| Compound | Symmetry | System | Theory | Result |
|---|---|---|---|---|
| PtS₅SeSn₂ | Cm | two-dimensional (2D) nanosheet, 1 layer | HSE06+D3(BJ) | theoretical electronic band gap 2.35 eV |
| Y-Ir-Pd-Ga compound Y₂IrPd₃Ga₄ | P4̄m2 | neutral palladium-site vacancy (VPd) (4-fold site), 30-atom cell | PBEsol | density of states within about 0.4 eV of the Fermi energy 0.567 states/eV per atom |